| Crystal | System | Functional | Remark | Infrared intensity (per cell, field normal to the surface) [km/mol] |
|---|---|---|---|---|
| α-cristobalite SiO2(101) with 4.9 single silanols per nm² | band of the Si-O stretch of OH bonded to Hf and Si (one mode per cell) at the reacting site after the step O-HfI3* + H → O-HfI2* + HI (earlier: HfI4 binds at O-H and loses I as HI), 1.6 nm² cell | rev-vdW-DF2 | not checked against measurements; the product may have lower forms; less sure, as it couples to atoms that were held | 41 |
| β-Si₃N₄(0001) with 6.0 NH₂/nm² and 6.0 NH/nm² | band of the rock of CH3 bonded to C (mixed with the rock of CH3 bonded to N; the higher in wavenumber of 2 such; one mode per cell) at the reacting site after the step N-H* + Hf(NEtMe)4 → N-Hf(NEtMe)3* + HNEtMe, 1.5 nm² surface cell | rev-vdW-DF2 | not checked against measurements; the product may have lower forms | 0.0 |